First-principles data

crystal; space group; theory; mixing energy relative to Cs3AuC4N4 and Rb3AuC4N4 in the R3c structure [meV atom⁻¹]
AuRbCs2C4N4; No. 9; HISS+SOC; 1.943